We ran PBE+U on Eu2Co14Al3 (space group R-3m) and found that its largest spin moment on one atom is 6.710 μB.

We ran PBE on HgAlInTe2Se2 (space group C2) and found that its volume is 32.0 Å³ per atom.

We ran PET-MAD-S 1.6 (machine-learned potential) on CdCuAl2 (space group P-3m1) and found that its energy of formation is 0.04 eV per atom.

We ran PET-OMat-S (machine-learned potential) on PdInSi (space group I4mm) and found that its elastic constant C11 is 73.24 GPa, its elastic constant C12 is 74.66 GPa, its elastic constant C13 is 68.27 GPa, its elastic constant C33 is 85.39 GPa and its elastic constant C44 is -19.33 GPa.

We ran LDA on Ge3Br2I4 (space group P-3m1) (-1% biaxial strain in the (0001) plane) and found that its calculated band gap is 0.97 eV.

We ran PBE on Cu2NF (space group P-4m2) (remark: without LO-TO splitting) and found that its top optical phonon is 642 cm⁻¹.

We ran r2SCAN+D4 on MgZnO2 (space group P3m1) and found that its volume is 11.7 Å³ per atom.

When AlGa3O6 (space group Cm) is calculated with MACE-MPA-0+D3(BJ) (machine-learned potential), the shear modulus (Hill average) is 76.81 GPa, the Young's modulus (Hill average) is 199.9 GPa, the Poisson's ratio (Hill average) is 0.301, the longitudinal speed of sound in a polycrystal is 7.157 km/s, the transverse speed of sound in a polycrystal is 3.817 km/s and the elastic Debye temperature is 580.5 K.

When Gd2AuSb4 (space group P-4m2) is calculated with PBEsol, the net moment is 1.96 μB per atom.

When Ga4Se3S (space group P3m1) (+1% uniaxial strain along [1-100]) is calculated with PBEsol+D3(BJ), the mean electron mass is 0.12 electron masses.

We ran PBEsol on Li2PdIn (space group F-43m) and found that its density of states at the Fermi level is 0.384 states/eV per atom and its mean Fermi velocity is 8.674 10⁵ m/s.

When CsRbFCl (space group P4mm) (+1.5% uniaxial strain along [110]) is calculated with vdW-DF-cx, the energy relative to the unstrained cell is 0.893 meV/atom and the uniaxial stress, positive in tension is 0.539 GPa.